{"compound": "amorphous oxide with a metal composition of In:Ga:Zn = 2:3:1", "system": "O atom (bonded to 2 In and 1 Ga; 3.50 Å from the defect) at an O vacancy (charge 0; the missing O was bonded to 1 In, 1 Ga and 1 Zn; nearest metals In at 1.8 Å, Ga at 2.0 Å, Zn at 2.2 Å, In at 3.3 Å and In at 3.5 Å)", "method": "LAK on r²SCAN geometries", "remark": "such values missed their lab check; a learned potential made the glass; includes a lasting rearrangement of the glass", "C_Q(¹⁷O) [MHz]": 3.56}
{"compound": "amorphous In-Ga-Zn oxide (In:Ga:Zn = 1:1:4)", "system": "O atom (bonded to 2 In and 2 Zn; 3.15 Å from the defect) at an O vacancy with one H 3.0 Å away (charge -1; as H on metal; the missing O was bonded to 1 In and 2 Zn; the metals nearest to the vacant site are In at 1.5 Å, Zn at 1.7 Å, Zn at 2.6 Å, Ga at 3.1 Å and Zn at 3.1 Å)", "method": "r2SCAN", "remark": "such values missed their lab check; a learned potential made the glass; metals trap two of the electrons, and in HSE06 such forms are almost never as stable as charge +1", "C_Q(¹⁷O) [MHz]": 2.84, "EFG asymmetry parameter η": 0.51}
{"compound": "amorphous oxide with a metal composition of In:Ga:Zn = 1:1:2", "system": "O atom (bonded to 4 Zn; 2.94 Å from the defect) at an O vacancy (charge +2; the missing O was bonded to 1 Ga and 3 Zn; nearest metals Zn at 2.1 Å, Zn at 2.3 Å, Ga at 2.9 Å, Zn at 2.9 Å and Zn at 3.4 Å)", "method": "HSE06 on r²SCAN geometries", "remark": "such values missed their lab check; a learned potential made the glass", "C_Q(¹⁷O) [MHz]": -1.23}
{"compound": "amorphous oxide of In and Ga in the atomic ratio 1:5", "system": "O atom (bonded to 3 Ga; 3.86 Å from the defect) at an O vacancy with one H 3.0 Å away (charge -1; as H on metal; the missing O was bonded to 3 Ga; the metals nearest to the vacant site are Ga at 1.4 Å, Ga at 1.7 Å, Ga at 2.2 Å, Ga at 3.5 Å and Ga at 3.5 Å)", "method": "LAK on r²SCAN geometries", "remark": "such values missed their lab check; a learned potential made the glass; metals trap two of the electrons, and in HSE06 such forms are almost never as stable as charge +1; includes a lasting rearrangement of the glass", "C_Q(¹⁷O) [MHz]": 4.59}
{"compound": "amorphous oxide with a metal composition of In:Ga:Zn = 2:1:2", "system": "O atom (bonded to 1 In, 1 Ga and 1 Zn at 1.80 to 2.10 Å), undefected host, quenched structure no. 6", "method": "LAK on r²SCAN geometries", "remark": "such values missed their lab check; a learned potential made the glass", "C_Q(¹⁷O) [MHz]": 4.33}
{"compound": "amorphous oxide of In and Ga in the atomic ratio 1:2", "system": "O atom (bonded to 1 In and 2 Ga; 3.88 Å from the defect) (the higher in coupling of 2 such) at an O vacancy holding two H (charge +2; as one H on metal and a hydroxyl; the missing O was bonded to 2 Ga; nearest metals Ga at 1.8 Å, Ga at 2.0 Å, Ga at 2.7 Å, In at 3.3 Å and In at 3.5 Å)", "method": "LAK on r²SCAN geometries", "remark": "such values missed their lab check; a learned potential made the glass", "C_Q(¹⁷O) [MHz]": 5.17}
{"compound": "amorphous oxide with a metal composition of In:Ga:Zn = 1:4:1", "system": "O atom (bonded to 2 Ga and 1 Zn; 2.42 Å from the defect) at an O vacancy (charge +2; the missing O was bonded to 2 Ga and 1 Zn; nearest metals Ga at 2.1 Å, Ga at 2.4 Å, Ga at 2.8 Å, Ga at 3.0 Å and Zn at 3.2 Å)", "method": "HSE06 on r²SCAN geometries", "remark": "such values missed their lab check; a learned potential made the glass", "C_Q(¹⁷O) [MHz]": 5.26}
{"compound": "amorphous oxide of Ga and Zn in the atomic ratio 2:1", "system": "O atom (bonded to 2 Ga and 1 Zn; 3.28 Å from the defect) at interstitial H (charge -1; as a hydroxyl; nearest metals Ga at 2.3 Å, Zn at 2.4 Å, Ga at 2.5 Å, Ga at 2.5 Å and Zn at 2.7 Å)", "method": "r2SCAN", "remark": "such values missed their lab check; a learned potential made the glass; metals trap two of the electrons; includes a lasting rearrangement of the glass", "C_Q(¹⁷O) [MHz]": 5.85, "EFG asymmetry parameter η": 0.36}
{"compound": "amorphous oxide of Ga and Zn in the atomic ratio 1:1", "system": "O atom (bonded to 1 Ga and 3 Zn at 1.85 to 2.07 Å), undefected host, quenched structure no. 8", "method": "r²SCAN with semicore states", "remark": "such values missed their lab check; a learned potential made the glass", "C_Q(¹⁷O) [MHz]": 2.55}
{"compound": "amorphous oxide with a metal composition of In:Ga:Zn = 3:1:1", "system": "O atom (neighbours Zn at 1.99 Å (which has 4 O), In at 2.15 Å (5 O), In at 2.15 Å (5 O), In at 2.17 Å (6 O); 2.56 Å from the defect) at an O vacancy (charge 0; the missing O was bonded to 4 In; nearest metals In at 1.8 Å, In at 2.1 Å, In at 2.4 Å, In at 2.6 Å and In at 3.8 Å)", "method": "HSE06 on r²SCAN geometries", "remark": "such values missed their lab check; a learned potential made the glass", "C_Q(¹⁷O) [MHz]": 2.71, "EFG asymmetry parameter η": 0.35}
{"compound": "amorphous Ga2O3", "system": "O atom (bonded to 3 Ga; 2.29 Å from the defect) at interstitial H (charge -1; as H on metal; nearest metals Ga at 1.6 Å, Ga at 2.8 Å, Ga at 2.9 Å, Ga at 3.0 Å and Ga at 3.2 Å)", "method": "r2SCAN", "remark": "such values missed their lab check; a learned potential made the glass; usually not the lowest form at this charge", "C_Q(¹⁷O) [MHz]": 5.55, "EFG asymmetry parameter η": 0.87}
{"compound": "amorphous oxide with a metal composition of In:Ga:Zn = 3:2:1", "system": "O atom (bonded to 2 In and 2 Zn; 2.53 Å from the defect) at an O vacancy holding one H (charge -1; as H on metal; the missing O was bonded to 1 In, 1 Ga and 2 Zn; nearest metals Ga at 1.8 Å, Zn at 1.8 Å, In at 2.4 Å, Zn at 2.4 Å and Ga at 2.6 Å)", "method": "LAK on r²SCAN geometries", "remark": "such values missed their lab check; a learned potential made the glass; it may ionize in a larger cell; metals trap two of the electrons, and in HSE06 such forms are almost never as stable as charge +1", "C_Q(¹⁷O) [MHz]": 2.10}
{"compound": "amorphous oxide of In and Zn in the atomic ratio 2:1", "system": "O atom (bonded to 2 In and 2 Zn; 2.13 Å from the defect) at interstitial H (charge +1; as a hydroxyl; nearest metals Zn at 2.4 Å, In at 2.6 Å, Zn at 2.8 Å, In at 2.9 Å and In at 2.9 Å)", "method": "HSE06 on r²SCAN geometries", "remark": "such values missed their lab check; a learned potential made the glass", "C_Q(¹⁷O) [MHz]": 3.84}
{"compound": "amorphous oxide of Ga and Zn in the atomic ratio 1:5", "system": "O atom (bonded to 1 Ga and 3 Zn; 3.15 Å from the defect) at an O vacancy (charge 0; the missing O was bonded to 4 Zn; nearest metals Zn at 1.6 Å, Zn at 1.7 Å, Zn at 1.9 Å, Zn at 2.4 Å and Zn at 3.1 Å)", "method": "LAK on r²SCAN geometries", "remark": "such values missed their lab check; a learned potential made the glass; the sign means little, as η is near 1", "C_Q(¹⁷O) [MHz]": -2.27}
{"compound": "amorphous InGaZnO4", "system": "O atom (bonded to 1 In, 1 Ga and 1 Zn; to 2 In, 1 Ga and 1 Zn without the defect; 2.81 Å from the defect) at an O vacancy (charge +2; the missing O was bonded to 3 In; nearest metals In at 2.1 Å, In at 2.2 Å, In at 2.4 Å, Ga at 3.2 Å and In at 3.3 Å)", "method": "r2SCAN", "remark": "such values missed their lab check; a learned potential made the glass; the sign means little, as η is near 1", "C_Q(¹⁷O) [MHz]": -3.63, "EFG asymmetry parameter η": 0.95}
{"compound": "amorphous oxide of In and Zn in the atomic ratio 5:1", "system": "O atom (bonded to 3 In and 1 Zn at 2.15 to 2.22 Å), undefected host, quenched structure no. 6", "method": "LAK on r²SCAN geometries", "remark": "such values missed their lab check; a learned potential made the glass", "C_Q(¹⁷O) [MHz]": 0.98}